DFT results

Calculations on the reaction MoO2F2(g) + H2O(g) → Mo(s) + 3/2 O2(g) + 2 HF(g) with ωB97M-V with measured sublimation enthalpies (remark: this method missed its lab check) yield a reaction enthalpy at 298 K of 6.25 eV.

Calculations on the reaction RuOF4(g) + 3 CH3OH(g) → Ru(s) + 2 CF2O(g) + CO2(g) + 6 H2(g) with ωB97M-V with measured sublimation enthalpies (remark: this method missed its lab check) yield a reaction enthalpy at 298 K of -3.14 eV.